Mg$_{2}$CdS$_{3}$ (magnesium cadmium sulfide) (C2/m, monoclinic); r2SCAN meta-GGA; D$_{calc}$: 3.85 g/cm^3; E$_{compound}$ − E$_{competing}$ phases: 47 meV per atom; cohesive energy: 3.56 eV/atom
β-TiBa$_{2}$O$_{4}$; HSE06 hybrid DFT; theoretical minimum vertical gap between the valence and conduction bands: 5.88 eV; theoretical band gap with SOC: 5.76 eV; D$_{calc}$: 5.15 g/cm^3; E$_{compound}$ − E$_{competing}$ phases: -41 meV per atom; vs expt.: density = 5.3 g/cm³ (pycnometric)
Rb3CoSe3 (Cmce), (100) surface; r2SCAN+rVV10; surface energy: 0.22 J m-2
α-SrGeO$_{3}$(10$\bar{1}$) slab; band alignment in G0W0 (on r2SCAN's bands); ionization energy (G0W0): 8.98 eV; EA (G0W0, most stable surface): 2.55 eV
Zr$_{16}$O$_{7}$N$_{17}$ (P1, triclinic); r2SCAN meta-GGA; modulus of rigidity (G): 96 GPa; Young's modulus E: 251 GPa
Zr$_{2}$SnO$_{6}$ (zirconium tin oxide) (P4$_{2}$/mnm, tetragonal); r2SCAN meta-GGA; self-trapping energy E$_{ST}$ of a hole: 0.32 eV; single-particle level of the hole polaron measured from the VBM: 1.47 eV
Bi$_{2}$W$_{3}$O$_{12}$ (bismuth tungsten oxide) (C2/c, monoclinic); HSE06 hybrid DFT; theoretical minimum vertical gap between the valence and conduction bands: 4.39 eV; D$_{calc}$: 7.71 g/cm^3; E$_{compound}$ − E$_{competing}$ phases: 21 meV per atom
Ca$_{6}$Ni$_{16}$Ge$_{7}$ (calcium nickel germanide) (Fm$\bar{3}$m, cubic); r2SCAN meta-GGA; heat of formation: -0.37 eV/atom